MgLaPdSi₂ in #119 | r2SCAN | formation energy per atom: -0.80 eV/atom
CoNi₃B₄ in #6 | optPBE-vdW | formation energy per atom: -0.23 eV/atom
Cu2SnCl6 in R3, sheet, 1 layer | r2SCAN+D3(BJ) | formation energy per atom: -0.87 eV/atom
Sr₂CdPAs in #36 | LDA (remark: doubtful: it includes the strain energy of another functional's geometry) | formation energy per atom: -0.97 eV/atom
SnPb2CdS4 in P4/mmm | LAK (remark: doubtful: it includes the strain energy of another functional's geometry) | formation energy per atom: -0.63 eV/atom
Mn₃Co₅Ni₂ in #123 | HSE06 (remark: not the ground state; doubtful: it includes the strain energy of another functional's geometry) | formation energy per atom: 0.13 eV/atom
SrCa8Pd6 in R-3 | PBEsol | formation energy per atom: -0.51 eV/atom
Zn₂GaNO₂ in #36 | r2SCAN | formation energy per atom: -1.29 eV/atom
HfZrTiNi₄P₄ in #6 | SevenNet-0 (machine-learned potential) | formation energy per atom: -1.00 eV/atom
Hf₃ZrTi₂Ge₃ in #38 | SG4 (remark: doubtful: it includes the strain energy of another functional's geometry) | formation energy per atom: -0.76 eV/atom
ZnCdHg₆Te₈ in #6 | N12 (remark: doubtful: it includes the strain energy of another functional's geometry) | formation energy per atom: -0.20 eV/atom
MoFePtNi in I-4m2 | BEEF-vdW (remark: doubtful: it includes the strain energy of another functional's geometry) | formation energy per atom: -0.11 eV/atom
Mg₅Zr₄ in #139 | r2SCAN+rVV10 (remark: doubtful: it includes the strain energy of another functional's geometry) | formation energy per atom: 0.01 eV/atom
Ag3SnSb in P21/m | r2SCAN | formation energy per atom: 0.11 eV/atom
CuAlTe₂ in #6 | r2SCAN+D3(BJ)+SOC | formation energy per atom: -0.32 eV/atom
Ba₂Mg₄AgAuSi₂ in #38 | r2SCAN | formation energy per atom: -0.43 eV/atom
InGa4PAs4 in R3m | vdW-DF3-opt1 (remark: doubtful: it includes the strain energy of another functional's geometry) | formation energy per atom: -0.27 eV/atom
Ca2Mg3Ga in R-3m | LDA | formation energy per atom: -0.23 eV/atom
CaTi₂In₄ in #139 | PBEsol | formation energy per atom: -0.29 eV/atom
Sc₂HfPd₃Ge₃ in #38 | PET-OMat-S (machine-learned potential) | formation energy per atom: -0.88 eV/atom
Ge₅S₆ in #12 | r2SCAN (remark: doubtful: it includes the strain energy of another functional's geometry) | formation energy per atom: -0.17 eV/atom
LaZnPO in #129 | r2SCAN+rVV10 | formation energy per atom: -2.11 eV/atom
Cs₃KSc₄Te₈ in #44 | r2SCAN | formation energy per atom: -1.48 eV/atom
Zr₄AgZn in #123 | PBEsol | formation energy per atom: -0.16 eV/atom